Calculations on Ta<sub>3</sub>Nb<sub>3</sub>Br<sub>16</sub> in Cm, No. 8 (-0.5% (001) biaxial strain) with PBE+D3(BJ) yield a maximum first-shell Nb–neighbour separation r<sub>max</sub> of 2.846 Å and an ε<sub>⊥</sub> (normal to the (001) plane) of 0.251 %.
Calculations on MnAl6 in Cmcm with MACE-MPA-0 (machine-learned potential) yield a mean atomic volume of 15.0 Å³ per atom.
Calculations on GaAlBi<sub>2</sub> in P-4m2, No. 115 (-2% uniaxial deformation along [001]) with GGA-PBE yield a calculated E<sub>g</sub> of 0.00 eV.
With GGA-PBE, we obtain for TaNbCN in P3m1, No. 156 (-0.5% (0001) biaxial strain) an ε<sub>⊥</sub> (normal to the (0001) plane) of 0.279 %.
Calculations on CdHg<sub>3</sub>S<sub>2</sub>Se<sub>2</sub> in P3m1, No. 156 with PET-OMAD-S (machine-learned potential) yield a B<sub>0</sub> of 53 GPa.
With GGA-PBEsol, we obtain for ScAlO<sub>3</sub> in R32, No. 155 (-0.75% (11-20) biaxial strain) an ε<sub>⊥</sub> (normal to the (11-20) plane) of 0.587 %.
Calculations on AgCu2Sn in R-3m (at 4.5 GPa) with r²SCAN yield a cell length a of 4.421 Å, a unit-cell parameter c of 21.60 Å, a density of 9.641 g cm⁻³, a mean nearest-neighbor separation of 2.638 Å, a shortest Sn–neighbor distance in the first coordination shell of 2.615 Å and a maximum first-shell Sn–neighbour separation r<sub>max</sub> of 3.244 Å.
Calculations on PbBr<sub>2</sub> in Pnma, No. 62 with HSE06@PBE yield a calculated E<sub>g</sub> of 3.28 eV.
Calculations on NiCu<sub>4</sub> in R-3m, No. 166 (-1.2% uniaxial deformation along [0001]) with WC yield a DOS near E<sub>F</sub> (about ±0.2 eV) of 0.470 states/eV per atom.
Calculations on NaLiAs<sub>2</sub>Se<sub>4</sub> in Cm, No. 8 with PBEsol+D3 yield a directionally averaged hole effective mass (harmonic mean) of 0.467 mₑ.
Calculations on Mn5Tl3O14 in P31m with PBE+U yield a formation energy from the elements of -1.29 eV per atom.
With GW (G₀W₀@PBE), we obtain for β-SiC (+1% (111) biaxial strain) a calculated E<sub>g</sub> of 2.07 eV. As measured, unstrained SiC (3C, F-43m) has a band gap of 2.39 eV.
Calculations on GaAl<sub>4</sub>Sb<sub>5</sub> in Cm, No. 8 with DFT-LDA yield a conduction-band effective mass of 0.06 mₑ.
Calculations on SnSi<sub>4</sub>C<sub>5</sub> in R3m, No. 160 (+1.6% uniaxial deformation along [0001]) with MACE-MPA-0 (machine-learned potential) yield a mean atomic volume of 11.8 Å³ per atom.
Calculations on Ga<sub>3</sub>Al<sub>2</sub>N<sub>5</sub> in R3m, No. 160 (-0.75% (0001) biaxial strain) with GGA-PBEsol yield a mean atomic volume of 10.9 Å³ per atom.
With GGA-PBEsol, we obtain for Pt3Pd3GeSi2 in Amm2 (+2.4% biaxial strain in the (001) plane, other dimensions held) a calculated E<sub>g</sub> of 0.00 eV.